{"formula": "Fm-3m BaO(100) on P21/c LaTaO4(100)", "xc": "r2SCAN+rVV10 with HSE06 band edges", "valence offset (film less substrate) [eV]": 1.59, "conduction offset (film less substrate) [eV]": -0.182}